With r2SCAN, we obtain for Y2B3C (Imm2, orthorhombic) (remark: doubtful: the cell and its end members may not have kept one structure) an energy of mixing from YB2 and YC2 in the P6/mmm structure of -64.99 meV/atom.